DFT results

DFT-PBEsol run on Sr3In11 in C2/m finished: average DOS within approximately ±0.4 eV of the Fermi level = 0.389 states/eV per atom